Task: estimate the r²SCAN result for ZnO grown in a hydrogen ambient (10^−0.5 bar, 1300 °C, anion share 1) with Li at a doping level of 10^20 cm⁻³ (remark: hydrogen from H2 or its compound with the anion, whichever gives it the lower chemical potential).
Answer: 300 K Fermi level 0.0654 eV, acceptor level measured from the valence-band edge 0.234 eV, log10 of the solid solubility limit in atoms/cm³ 21.21 and supersaturation (μ − μ_sat) -0.732 eV